TaPd(1 1 0) surface in P4/nmm, 11.6 Å film; DFT-r2SCAN; nearest-neighbor distance averaged over all atoms 2.641 Å; separation of the film's two opposite outermost atomic planes 9.299 Å; closest atom–atom distance 2.615 Å
ordered AlP₀.₄Sb₀.₆(112̄0) surface in R3m, 6.2 Å film; DFT-HSE06; nearest-neighbor distance averaged over all atoms 2.468 Å; separation of the film's two opposite outermost atomic planes 4.944 Å; closest atom–atom distance 2.318 Å
ScRuIn(1 1 0) surface in I4mm, 7.1 Å film; DFT-r2SCAN; nearest-neighbor distance averaged over all atoms 2.692 Å; separation of the film's two opposite outermost atomic planes 5.032 Å; closest atom–atom distance 2.563 Å
Fe₂PdNi(1 0 0) surface in I4/mmm, 7.2 Å film; DFT-PBEsol; nearest-neighbor distance averaged over all atoms 2.498 Å; separation of the film's two opposite outermost atomic planes 5.605 Å; closest atom–atom distance 2.472 Å
Y3C2, (11-20) film, about 7 Å thick, with Lu for the outermost Y; DFT-PBEsol; nearest-neighbor distance averaged over all atoms 2.246 Å; vertical distance between the top and bottom atoms 5.278 Å; separation between a replacement atom and the closest atom in the rest of the thin film 2.192 Å
Co₃Ni₂Si₅(1 1 0) surface in P4/mmm, 3.9 Å film; DFT-r2SCAN; nearest-neighbor distance averaged over all atoms 2.347 Å; separation of the film's two opposite outermost atomic planes 2.153 Å; closest atom–atom distance 2.329 Å
Zr4MnRh3 in P4/mmm, (110) surface, 4.6 Å film; DFT-r2SCAN; nearest-neighbor distance averaged over all atoms 2.520 Å; separation of the film's two opposite outermost atomic planes 2.490 Å; closest atom–atom distance 2.348 Å
InGeS₃ in P3̄1m, two-dimensional (2D) nanosheet, 4 layers; HSE06+D3; nearest-neighbor distance averaged over all atoms 2.307 Å; vertical distance between the top and bottom atoms 23.67 Å; average layer spacing d_avg 6.768 Å
MnRhTe, (110) film, about 11 Å thick (on the ordered crystal's own axes), with Cd for the outermost Mn; DFT-PBEsol; nearest-neighbor distance averaged over all atoms 2.573 Å; vertical distance between the top and bottom atoms 9.295 Å; separation between a replacement atom and the closest atom in the rest of the thin film 2.760 Å
Fe₄CoPd₂Ni(1 1 0) surface in P4mm, 3.7 Å film; DFT-PBEsol; nearest-neighbor distance averaged over all atoms 2.412 Å; separation of the film's two opposite outermost atomic planes 2.017 Å; closest atom–atom distance 2.323 Å
CrRu₂(101̄0) surface in P6₃/mmc, 14.2 Å film; DFT-PBEsol; nearest-neighbor distance averaged over all atoms 2.416 Å; separation of the film's two opposite outermost atomic planes 12.94 Å; closest atom–atom distance 2.224 Å
Mn₂TiS₄(0 1 0) surface in Cm, 8.0 Å film; DFT-PBEsol (remark: doubtful); nearest-neighbor distance averaged over all atoms 2.243 Å; separation of the film's two opposite outermost atomic planes 7.544 Å; closest atom–atom distance 2.131 Å
W5Mo7 in C2/m, (100) surface, 20.0 Å film; DFT-r2SCAN; nearest-neighbor distance averaged over all atoms 2.700 Å; separation of the film's two opposite outermost atomic planes 17.72 Å; closest atom–atom distance 2.654 Å
Sr2As in I4/mmm, (100) surface, 9.5 Å film; DFT-r2SCAN; nearest-neighbor distance averaged over all atoms 3.162 Å; separation of the film's two opposite outermost atomic planes 9.427 Å; closest atom–atom distance 2.981 Å
Ba₂RuO₂Se₂(0 1 0) surface in C2/m, 8.0 Å film; DFT-r2SCAN; nearest-neighbor distance averaged over all atoms 2.234 Å; separation of the film's two opposite outermost atomic planes 6.579 Å; closest atom–atom distance 1.832 Å
RaMg₂S₃(0 1 0) surface in Immm, 7.8 Å film; DFT-HSE06; nearest-neighbor distance averaged over all atoms 2.597 Å; separation of the film's two opposite outermost atomic planes 5.470 Å; closest atom–atom distance 2.411 Å